PBE0-D3(BJ)/SMD//B3LYP-D4 predicts that the aqueous cleavage of the Si-Ge bond of Si(SiH3)2(OH)-GeH3 (a cluster model of SiGe) by HF (3 further explicit waters, etchant at 1 mol/L, associative path) (remark: this method missed its lab check; in ωB97M-V/SMD it lies below a neighboring minimum, so is no barrier from that side) has a Gibbs energy ΔG of transition state 3 (involving 2 hydrogen transfers) at 25 °C referenced to the reactants at infinite separation of 59.8 kJ mol⁻¹.

ωB97M-V/C-PCM//B3LYP-D4 predicts that Si-N bond breaking by H2O (H3PO4-assisted, aqueous, Si3N4 cluster model Si(OH)2F-NHSiH3) (3 further explicit waters, etchant at 1 mol/L, associative path) (remark: this method missed its lab check; in ωB97M-V/SMD it lies below a neighboring minimum, so is no barrier from that side) has a ΔG‡ for H transfer via TS3 measured from the separated reactants at 25 °C of 33.5 kJ mol⁻¹.

DLPNO-CCSD(T)/CBS//B3LYP-D4 plus ωB97M-V/SMD solvation predicts that the cleavage of the Si–Si bond in the Si cluster model SiH2(SiH3)-SiH3 by aqueous F⁻ (1 further explicit water, etchant at 1 mol/L, associative path) (remark: this method missed its lab check; no saddle was found, so a constrained structure stands in for it; with so few waters the separated reactants lie too high, so the etchant seems too reactive) has a ΔG(isolated reactants → TS3) at 25 °C with the Si-O bond forming in TS3 of 63.9 kJ mol⁻¹.

ωB97M-V/SMD//B3LYP-D4 predicts that the hydrolytic cleavage of the Si-Si bond of Si(SiH3)2(OH)-SiH3 in liquid water (cluster model for Si) (6 further explicit waters, in pure water, associative path) (remark: this method missed its lab check; in ωB97M-V/SMD it lies below a neighboring minimum, so is no barrier from that side) has a ΔG‡ for H transfer via TS3 measured from the separated reactants at 25 °C of 84.2 kJ mol⁻¹.

ωB97M-V/C-PCM//B3LYP-D4 gives the aqueous cleavage of the Si-N bond of Si(NH2)-NH at a corner of the cage Si4(NH)6, whose other corners bear H (a cluster model of silicon nitride) by F⁻ (3 further explicit waters, etchant at 1 mol/L, associative path) (remark: this method missed its lab check; in ωB97M-V/SMD it lies below a neighboring minimum, so is no barrier from that side) a ΔG(TS3, Si–N cleavage) vs. separated reactants at 25 °C of 44.5 kJ mol⁻¹.

DLPNO-CCSD(T)/CBS//B3LYP-D4 plus ωB97M-V/SMD solvation gives Si-O bond breaking by HF(aq) in SiO2 modeled as a SiF3-OSi(OH)3 cluster (3 further explicit waters, etchant at 1 mol/L, associative path) (remark: this method missed its lab check; in ωB97M-V/SMD it lies below a neighboring minimum, so is no barrier from that side) a ΔG‡ for H transfer via TS3 measured from the separated reactants at 25 °C of 15.3 kJ mol⁻¹.

r2SCAN-D4/SMD//B3LYP-D4 gives the aqueous cleavage of the Si-H bond of Si(AsH2)(SiH3)(OH)-H (a cluster model of silicon with arsenic) by F⁻ (3 further explicit waters, etchant at 1 mol/L, associative path) (remark: this method missed its lab check; in ωB97M-V/SMD it lies below a neighboring minimum, so is no barrier from that side) a ΔG‡ for H transfer via TS3 measured from the separated reactants at 25 °C of 42.9 kJ mol⁻¹.

ωB97M-V/SMD//B3LYP-D4 predicts that the H3O⁺-promoted hydrolysis of the Si–N bond of the Si3N4 model cluster SiF3-NH2 in water (3 further explicit waters, etchant at 1 mol/L, associative path) (remark: this method missed its lab check; a structure keeps a stray imaginary mode; probably too high, as the hydronium must stay beside the bond) has a ΔG‡ for H transfer via TS3 measured from the separated reactants at 25 °C of -12.0 kJ mol⁻¹.

ωB97M-V/C-PCM//B3LYP-D4 predicts that the cleavage of the Si–N bond of the silicon nitride cluster model Si(NHSiH3)F2-NHSiH3 by HF in aqueous solution (3 further explicit waters, etchant at 1 mol/L, associative path) (remark: this method missed its lab check; no saddle was found, so a constrained structure stands in for it) has a ΔG(TS3, Si–N cleavage) vs. separated reactants at 25 °C of 1.7 kJ mol⁻¹.

DLPNO-CCSD(T)/CBS//B3LYP-D4 plus ωB97M-V/SMD solvation gives the aqueous cleavage of the Si-N bond of Si(NH2)2-NH in the ring Si(NH2)2NH(SiH2NH) (a cluster model of silicon nitride) by F⁻ (3 further explicit waters, etchant at 1 mol/L, associative path) (remark: this method missed its lab check; in ωB97M-V/SMD it lies below a neighboring minimum, so is no barrier from that side) a Gibbs energy of the third activated complex (breaking of the Si-N bond and transfer of H) minus that of the separated reactants at 25 °C of 24.1 kJ mol⁻¹.

LC-ωPBE-D3(BJ)/SMD//B3LYP-D4 predicts that the aqueous cleavage of the Sn-O bond of Sn(OH)3-OZn(OH)(H2O)2 (a cluster model of an oxide of In, Ga, Zn or Sn, such as IGZO or ITO) by HF with H3O⁺ (3 further explicit waters, etchant at 1 mol/L, its parts already together, a path on which the metal first binds the new group) (remark: this method missed its lab check; in ωB97M-V/SMD it lies below a neighboring minimum, so is no barrier from that side; includes the metal's uptake of water; the metal may hold too few waters; forms with a further bridge, which can be much lower, were left out) has a ΔG(TS3, Sn–O cleavage) vs. separated reactants at 25 °C of -144.9 kJ mol⁻¹.

ωB97M-V/C-PCM//B3LYP-D4 predicts that the aqueous cleavage of the Zr-N bond of Zr(OH)3-NHZr(OH)3 (a cluster model of the oxidised surface of a nitride of Zr) by HF2⁻ (3 further explicit waters, etchant at 1 mol/L, a path on which the metal first binds the new group) (remark: this method missed its lab check; no saddle was found, so a constrained structure stands in for it; includes the metal's uptake of water; the metal may hold too few waters; forms with a further bridge, which can be much lower, were left out) has a ΔG(TS3, Zr–N cleavage) vs. separated reactants at 25 °C of -194.0 kJ mol⁻¹.

r2SCAN-D4/SMD//B3LYP-D4 predicts that the aqueous cleavage of the Si-Si bond of Si(SiH3)2(OH)-SiH3 (a cluster model of silicon) by HF (6 further explicit waters, etchant at 1 mol/L, associative path) (remark: this method missed its lab check; in ωB97M-V/SMD it lies below a neighboring minimum, so is no barrier from that side) has a ΔG‡ for H transfer via TS3 measured from the separated reactants at 25 °C of 73.3 kJ mol⁻¹.

PBE0-D3(BJ)/SMD//B3LYP-D4 predicts that the aqueous cleavage of the Si-N bond of Si(NH2)3-NHSiH3 (a cluster model of silicon nitride) by water (helped by NH4⁺) (3 further explicit waters, etchant at 1 mol/L, associative path) (remark: this method missed its lab check; in ωB97M-V/SMD it lies below a neighboring minimum, so is no barrier from that side) has a ΔG‡ for H transfer via TS3 measured from the separated reactants at 25 °C of -27.8 kJ mol⁻¹.

ωB97M-V/C-PCM//B3LYP-D4 predicts that OH⁻-induced Si–Si cleavage of SiH2(SiH3)-SiH3 in water (cluster model for Si) (3 further explicit waters, etchant at 1 mol/L, associative path) (remark: this method missed its lab check; in ωB97M-V/SMD it lies below a neighboring minimum, so is no barrier from that side) has a ΔG‡ for H transfer via TS3 measured from the separated reactants at 25 °C of 28.1 kJ mol⁻¹.

ωB97M-V/SMD//B3LYP-D4 predicts that the aqueous cleavage of the Si-Sn bond of SiH3-SnH3 (a cluster model of SiGeSn) by HF2⁻ (3 further explicit waters, etchant at 1 mol/L, associative path) (remark: this method missed its lab check; in ωB97M-V/SMD it lies below a neighboring minimum, so is no barrier from that side) has a free energy of the third transition state (Si–F bond forming, hydrogen transfer) with respect to the isolated reactants at 25 °C of 38.0 kJ mol⁻¹.

ωB97M-V/SMD//B3LYP-D4 gives Si–N bond cleavage by aqueous OH⁻ in the silicon nitride cluster model Si(NH2)2F-NH2 (3 further explicit waters, etchant at 1 mol/L, associative path) (remark: this method missed its lab check; in ωB97M-V/SMD it lies below a neighboring minimum, so is no barrier from that side) a ΔG‡ for H transfer via TS3 measured from the separated reactants at 25 °C of -5.5 kJ mol⁻¹ and a ΔG(TS4) vs. separated reactants (Si–N cleavage, 25 °C) of -7.4 kJ mol⁻¹.

r2SCAN-D4/SMD//B3LYP-D4 predicts that H3PO4-mediated Si–O bond hydrolysis in Si(OSiH3)2Cl–OSiH3 (SiO2 cluster model) in water (3 further explicit waters, etchant at 1 mol/L, associative path) (remark: this method missed its lab check; in ωB97M-V/SMD it lies below a neighboring minimum, so is no barrier from that side) has a Gibbs energy ΔG of transition state 3 (involving 2 hydrogen transfers) at 25 °C referenced to the reactants at infinite separation of 52.3 kJ mol⁻¹ and a ΔG(TS4) vs. separated reactants (Si–O cleavage, 25 °C) of 56.8 kJ mol⁻¹.

LC-ωPBE-D3(BJ)/SMD//B3LYP-D4 predicts that aqueous hydrolysis of the silicon–nitrogen bond by H2O in silicon nitride modeled as the Si(NHSiH3)(OH)2-NHSiH3 cluster (3 further explicit waters, in pure water, associative path) (remark: this method missed its lab check; in ωB97M-V/SMD it lies below a neighboring minimum, so is no barrier from that side) has a ΔG(TS3, Si–N cleavage) vs. separated reactants at 25 °C of 27.8 kJ mol⁻¹.

ωB97M-V/C-PCM//B3LYP-D4 gives the aqueous cleavage of the Si-C bond of Si(OH)3-CH(SiH3)2 (a cluster model of SiC or SiCO) by acid hydrolysis with H3O⁺ (3 further explicit waters, etchant at 1 mol/L, dissociative path) (remark: this method missed its lab check; no saddle was found, so a constrained structure stands in for it; probably too high, as the hydronium must stay beside the bond) a ΔG(isolated reactants → TS3) at 25 °C with the Si-O bond forming in TS3 of 129.9 kJ mol⁻¹.

PBE0-D3(BJ)/SMD//B3LYP-D4 predicts that aqueous-phase W–O bond scission in the WO3 cluster model WO2(OH)-OWO2OH by CH3COOH (3 further explicit waters, etchant at 1 mol/L, a path on which the metal first binds the new group) (remark: this method missed its lab check; no saddle was found, so a constrained structure stands in for it; includes the metal's uptake of water; the metal may hold too few waters; forms with a further bridge, which can be much lower, were left out) has a ΔG(TS3, W–O cleavage) vs. separated reactants at 25 °C of 23.4 kJ mol⁻¹.

ωB97M-V/C-PCM//B3LYP-D4 gives the aqueous cleavage of the Si-O bond of Si(OH)2F-OSiH3 (a cluster model of SiO2) by HF (no further explicit waters, etchant at 1 mol/L, associative path) (remark: this method missed its lab check; in ωB97M-V/SMD it lies below a neighboring minimum, so is no barrier from that side; the vibrations don't confirm a saddle) a ΔG(TS3, Si–O cleavage) vs. separated reactants at 25 °C of 22.9 kJ mol⁻¹.

PBE0-D3(BJ)/SMD//B3LYP-D4 predicts that the aqueous cleavage of the Si-N bond of Si(NHSiH3)3-NH2 (a cluster model of silicon nitride) by water (helped by ethylenediamine) (3 further explicit waters, etchant at 1 mol/L, associative path) (remark: this method missed its lab check; in ωB97M-V/SMD it lies below a neighboring minimum, so is no barrier from that side) has a ΔG(TS3, Si–N cleavage) vs. separated reactants at 25 °C of 18.7 kJ mol⁻¹.

r2SCAN-D4/SMD//B3LYP-D4 gives the aqueous cleavage of the Si-Si bond of SiH(OSiH3)2-SiH3 (a cluster model of silicon's native oxide) by water (3 further explicit waters, in pure water, associative path) (remark: this method missed its lab check; in ωB97M-V/SMD it lies below a neighboring minimum, so is no barrier from that side) a Gibbs energy ΔG of transition state 3 (involving 2 hydrogen transfers) at 25 °C referenced to the reactants at infinite separation of 47.1 kJ mol⁻¹.